RPBE predicts that Hf3TiO8 (space group Cmmm) has an electron effective mass m* of 1.53 m0.
DFT (PBE) predicts that BaSrHf2O6 (space group Imm2) has an E$_f$ of -3.38 eV per atom.